{"compound": "half-Heusler HfRhSb", "space_group": "F-43m", "system": "conduction electrons", "method": "r2SCAN+SOC", "remark": "The undoped crystal's own electrons and holes change the coefficient by 10 μV/K or more up to 10¹⁸ per cm³ at 900 K, and the second set's often at heavier doping and lower temperature too. Those values hang on the gap, and on giving electrons and holes the same relaxation time. HSE06 gives these bands a gap of 1.44 eV", "peak τ-scaled power factor σS²/τ at room temperature [×10¹⁰ W/(m K² s)]": 20, "peak τ-scaled power factor σS²/τ at 600 K [×10¹⁰ W/(m K² s)]": 56, "peak τ-scaled power factor σS²/τ at 900 K [×10¹⁰ W/(m K² s)]": 94}
{"compound": "monoclinic RbV5S8", "space_group": "Cm", "method": "r2SCAN+U and HSE06", "highest electromechanical coupling k² in the thickness-shear mode [%]": 1.7, "maximum effective transverse piezoelectric coefficient e31,f [C m⁻²]": 0.74, "energy harvesting figure of merit in the optimum orientation [GPa]": 3.7}
{"compound": "hexagonal Hf5Si3", "space_group": "P63/mcm", "method": "PBEsol+SOC", "resistivity ρa at room temperature [μΩ·cm]": 54, "ρ (I ∥ c) at room temperature [μΩ·cm]": 27}
{"compound": "monoclinic La2Cu(SeO3)4", "space_group": "P21/c", "method": "DFT-r2SCAN", "mean on-site interatomic force constant (IFC) for La [N/m]": 163, "mean on-site interatomic force constant (IFC) for Cu [N/m]": 242, "mean on-site interatomic force constant (IFC) for Se [N/m]": 544, "mean on-site interatomic force constant (IFC) for O [N/m]": 225}
{"compound": "orthorhombic CsHoSiS4", "space_group": "P212121", "method": "r2SCAN+rVV10 and r2SCAN", "elastic modulus c44 [GPa]": 12.0, "elastic modulus c55 [GPa]": 7.0, "elastic modulus c66 [GPa]": 17.5}
{"compound": "monoclinic SrAl2GeO6", "space_group": "C2/c", "method": "DFT-r2SCAN", "Sr RMS displacement per axis at 0 K [Å]": 0.044, "Al RMS displacement per axis at 0 K [Å]": 0.044, "Ge RMS displacement per axis at 0 K [Å]": 0.038, "O RMS displacement per axis at 0 K [Å]": 0.060}
{"compound": "tetragonal Gd2Pd2O5", "space_group": "P42/m", "method": "DFT-r2SCAN", "specific heat cv at 298 K [kJ/(kg K)]": 0.297}
{"compound": "tetragonal ZnTiN2", "space_group": "I-42d", "system": "conduction electrons", "method": "HSE06+SOC", "Seebeck coefficient S at T = 600 K and doping concentration 1e+18 cm⁻³ [μV K⁻¹]": -533, "Seebeck coefficient S at T = 600 K and doping concentration 1e+19 cm⁻³ [μV K⁻¹]": -336, "Seebeck coefficient S at T = 600 K and doping concentration 1e+20 cm⁻³ [μV K⁻¹]": -154, "Seebeck coefficient S at T = 600 K and doping concentration 1e+21 cm⁻³ [μV K⁻¹]": -42}
{"compound": "RbAuUTe3", "space_group": "Cmcm", "method": "r2SCAN+rVV10", "net magnetization [μB/atom]": 0.00}
{"compound": "β-MoGe2", "space_group": "I4/mmm", "system": "hole carriers", "method": "r2SCAN+SOC", "remark": "The undoped crystal's own electrons and holes change the coefficient by 10 μV/K or more up to 10²⁰ per cm³ at 300 K, up to 10²¹ at 600 K and up to 10²¹ at 900 K, and the second set's often at heavier doping and lower temperature too. Those values, of which some even have their sign reversed, hang on the overlap, and on giving electrons and holes the same relaxation time. HSE06 gives these bands no gap", "Seebeck coefficient S at room temperature and doping concentration 1e+18 cm⁻³ [μV K⁻¹]": -13, "Seebeck coefficient S at room temperature and doping concentration 1e+19 cm⁻³ [μV K⁻¹]": -13, "Seebeck coefficient S at room temperature and doping concentration 1e+20 cm⁻³ [μV K⁻¹]": -11, "Seebeck coefficient S at room temperature and doping concentration 1e+21 cm⁻³ [μV K⁻¹]": 13}
{"compound": "tetragonal MgCoGe", "space_group": "P4/nmm", "method": "DFT-r2SCAN", "Mg RMS displacement per axis at 298 K [Å]": 0.090, "Co RMS displacement per axis at 298 K [Å]": 0.072, "Ge RMS displacement per axis at 298 K [Å]": 0.075}
{"compound": "monoclinic ZnH2Se2O8", "space_group": "P21/c", "system": "conduction electrons", "method": "r2SCAN+SOC", "Seebeck coefficient S at T = 600 K and doping concentration 1e+18 cm⁻³ [μV K⁻¹]": -505, "Seebeck coefficient S at T = 600 K and doping concentration 1e+19 cm⁻³ [μV K⁻¹]": -309, "Seebeck coefficient S at T = 600 K and doping concentration 1e+20 cm⁻³ [μV K⁻¹]": -133}
{"compound": "SrAl4O7", "space_group": "Pmn21", "method": "DFT-r2SCAN", "energy above the convex hull [meV per atom]": 81, "E_coh [eV/atom]": 6.25, "density [g/cm3]": 3.20, "measured": "SrAl4O7 (β, orthorhombic, Cmme): density = 4.84 g/cm³ (single crystal, X-ray density, phase prepared at high pressure)"}
{"compound": "CrVMo2O6", "space_group": "R3", "method": "r2SCAN+U", "net magnetization [μB/atom]": 0.00}
{"compound": "Mg2FeO4", "space_group": "Cmmm", "method": "r2SCAN+U and HSE06", "static k value": 8.9}
{"compound": "LaPdSn", "space_group": "P-62m", "method": "DFT-r2SCAN", "percent change in lattice parameter a per 1% change in volume": 0.38, "Δc/c0 in percent at a ΔV/V0 of 1%": 0.25}
{"compound": "cubic Ca3Y2Si3O12", "space_group": "Ia-3d", "system": "evaluated at temperature T = 600 K", "method": "DFT-r2SCAN", "cubic-to-harmonic force ratio in percent at classical thermal displacements": 20, "percentage contribution of four-phonon processes to the scattering of heat-carrying phonons": 13, "Wigner coherence term as a percentage of total κL": 53}
{"compound": "orthorhombic Ba2CuF6", "space_group": "Cmce", "system": "evaluated at temperature T = 300 K", "method": "DFT-r2SCAN", "frequency ω at which the normalized cumulative κL reaches 50% [cm⁻¹]": 51, "frequency ω at which the normalized cumulative κL reaches 90% [cm⁻¹]": 256}
{"compound": "rhombohedral TiVO3", "space_group": "R-3", "method": "r2SCAN+U", "298 K rms displacement ⟨u_c²⟩^(1/2) of titanium atoms [Å]": 0.063, "rms thermal displacement of Ti atoms normal to the c axis at 298 K [Å]": 0.062, "298 K rms displacement ⟨u_c²⟩^(1/2) of vanadium atoms [Å]": 0.059, "rms thermal displacement of V atoms normal to the c axis at 298 K [Å]": 0.062, "298 K rms displacement ⟨u_c²⟩^(1/2) of oxygen atoms [Å]": 0.072, "rms thermal displacement of O atoms normal to the c axis at 298 K [Å]": 0.070}
{"compound": "tetragonal CaAgTeF", "space_group": "P4/nmm", "method": "DFT-r2SCAN", "vib. free energy (50 K) [meV per atom]": 26, "vib. free energy (100 K) [meV per atom]": 20, "vib. free energy (200 K) [meV per atom]": -4, "vib. free energy (298 K) [meV per atom]": -38, "vib. free energy (600 K) [meV per atom]": -189, "vib. free energy (1000 K) [meV per atom]": -448}
{"compound": "rhombohedral Sr14Sn3As12", "space_group": "R3", "method": "r2SCAN+rVV10", "remark": "without LO-TO splitting", "maximum zone-center phonon frequency (no LO-TO splitting) [cm⁻¹]": 214}
{"compound": "Ba2Mn2O5", "space_group": "Pbam", "method": "DFT-HSE06", "high-frequency dielectric constant": 4.99, "optical refractive index": 2.23, "birefringence Δn": 0.032, "R (below Eg)": 0.146, "optical polarizability [Å³ per formula unit]": 17.3}
{"compound": "trigonal CaFeTeO6", "space_group": "P312", "method": "r2SCAN+U and PBEsol+U", "maximum polar-mode LO frequency ωLO [cm⁻¹]": 698}
{"compound": "rhombohedral PbMgF6", "space_group": "R-3", "system": "evaluated at temperature T = 600 K", "method": "DFT-r2SCAN", "a-axis lattice thermal conductivity of a single 100 nm grain [W/m-K]": 1.9, "grain-interior phonon thermal conductivity parallel to b at 100 nm grain size [W/m-K]": 1.9, "intragrain lattice thermal conductivity along c for a grain size of 100 nm [W/m-K]": 2.5}